Simulation summary

At the ωB97M-V//ωB97X-D3(BJ) level, gaseous SiCpH2 (name: (cyclopentadienyl)dihydridosilicon) shows a Si 3p weight in the excess-electron MO of the relaxed anion of 65 %, a Si 3s weight in the excess-electron MO of the relaxed anion of 22 %, a H 1s weight in the excess-electron MO of the relaxed anion of 7 %, a C 2p weight in the excess-electron MO of the relaxed anion of 5 % and an rms radius of the added electron's orbital at the anion equilibrium geometry of 1.8 Å.